Calculations on the aqueous cleavage of the Si-H bond of Si(OSiH3)2(SiH3)-H (a cluster model of silicon's native oxide) by acid hydrolysis with H3O⁺ (direct reaction in 1 M etchant without forming an adduct, 3 extra explicit solvent waters) with B3LYP-D4/C-PCM (remark: this method missed its lab check; probably too high, as the hydronium must stay beside the bond) yield a G(top) − G(bottom) at 25 °C for the two points that set the ωB97M-V barrier of 129.7 kJ mol⁻¹. With HSE06 at r2SCAN's lattice, we obtain for a silicon–vacancy defect pair (Si_{Hf}–V_{O}) in ordered Hf0.5Zr0.5O2 in Pc, No. 7 (polar o-phase, alternating Hf/Zr (001) layers, q = -1, 3-coordinate O site, defect point group C1) a ⟨d(Si–O)⟩ over 2 O neighbors of the defect Si of 1.723 Å.